Simulation summary

Si(110) with H termination away from the reaction site, reaction Si3H8(g) → SiH(SiH3)2* + H* (dissociative adsorption) at two bonded surface atoms (bare Si and bare Si), 1.25 nm² surface cell by transition-state theory on RPBE//r2SCAN+rVV10 (remark: r2SCAN+rVV10 missed its lab check on barriers) => decadic logarithm of the rate per available site in 1/s, from the gas phase over the barrier, at 1 Torr and 400 °C -4.2, decadic logarithm of the rate per available site in 1/s, from the gas phase over the barrier, at 1 Torr and 600 °C -3.1, decadic logarithm of the rate per available site in 1/s, from the gas phase over the barrier, at 1 Torr and 800 °C -2.4, decadic logarithm of the rate per available site in 1/s, from the gas phase over the barrier, at 1 Torr and 1000 °C -1.8